DFT results

compound; symmetry; system; theory; density of states within about 0.4 eV of the Fermi energy [states/eV per atom]; spin polarization ratio near the Fermi energy [%]; total spin moment per cell [Bohr magnetons]; maximum site-projected spin moment [Bohr magnetons]
Co₂Pd₅Ni₄; P2/m; aluminum replacing cobalt, substitution level 1/6; r2SCAN meta-GGA; 0.969; -60.11; 22.58; 2.057